DFT results

Within DFT-r2SCAN, LiMnAl2 [P4/mmm, No. 123] is found to have a ΔEf of -0.2 eV per atom.